Task: estimate the RPBE//PBE0-D3(BJ) result for the gas-phase reaction SiH2I2 → SiHI + HI (remark: the same calculation in ωB97M-V missed its lab check on main-group barriers; the saddle lies below the separated products).
Answer: single-step activation enthalpy at 298 K 219.6 kJ mol⁻¹

Task: estimate the CCSD(T)//ωB97X-D3(BJ) result for the homogeneous gas-phase silylation step Pt(CH<sub>2</sub>CHCH<sub>2</sub>)<sub>2</sub> + SiH<sub>4</sub> → Pt(CH<sub>2</sub>CHCH<sub>2</sub>)(SiH<sub>3</sub>) + CH<sub>3</sub>CHCH<sub>2</sub> (remark: not checked against measurements; the saddle lies below the separated products; part of the path wasn't followed, so the barrier may be higher; its basis overbinds saddles with such heavy atoms, so the barrier is probably too low).
Answer: activation enthalpy at 298 K relative to the separated reactants on the singlet surface 41.0 kJ mol⁻¹

Q: What does ωB97M(2)//PBE0-D3(BJ) give for the gas-phase reaction Mg(NEt2)2 + NH3 → Mg(NH2)(NEt2) + HNEt2 (remark: not checked against measurements; the saddle lies below the separated products; the reactants first form a complex; the barrier from the reactants' complex may be much higher)?
A: The ΔH^‡ at 298 K for one step, referenced to isolated reactants is -44.5 kJ mol⁻¹.

Q: What does r²SCAN-D4//PBE0-D3(BJ) give for the gas-phase reaction SiH3OCH(CH2N(CH3)2)(CH3) → SiHOCH(CH2N(CH3)2)(CH3) + H2 (remark: the same calculation in ωB97M-V missed its lab check on main-group barriers)?
A: The single-step activation enthalpy at 298 K is 235.8 kJ mol⁻¹.

Q: What does r²SCAN-D4//PBE0-D3(BJ) give for the gas-phase reaction Mo(OiPr)6 + H2O → Mo(OH)(OiPr)5 + iPrOH (remark: not checked against measurements; the barrier from the reactants' complex may be much higher)?
A: The ΔH^‡ at 298 K for one step, referenced to isolated reactants is 56.5 kJ mol⁻¹.

Task: estimate the PBE0-D3(BJ) result for the gas-phase reaction SiMe2Cl2 + HF → SiMeFCl2 + CH4 (remark: not checked against measurements; the barrier from the reactants' complex may be much higher).
Answer: ΔH^‡ at 298 K for one step, referenced to isolated reactants 146.2 kJ mol⁻¹ and ΔS‡ (298 K, 1 bar), one step, relative to separated reactants -141 J/(mol K)

Task: estimate the PBE0-D3(BJ) result for the gas-phase reaction Mo(NMe2)4 + H2O → Mo(NMe2)3(OH) + HNMe2 (remark: not checked against measurements; the barrier from the reactants' complex may be much higher).
Answer: ΔH^‡ at 298 K for one step, referenced to isolated reactants 8.9 kJ mol⁻¹ and ΔS‡ (298 K, 1 bar), one step, relative to separated reactants -157 J/(mol K)

Q: What does r²SCAN-D4//ωB97X-D3(BJ) give for the gas-phase reaction Si(CH3)3(N(CH3)2) + Si(OH)(NH2)3 → Si(CH3)3(OSi(NH2)3) + HN(CH3)2 (second reactant: a molecular model of a silanol on nitride; surface modeled: silicon nitride) (remark: not checked against measurements)?
A: The activation enthalpy at 298 K relative to the separated reactants on the singlet surface is 48.7 kJ mol⁻¹.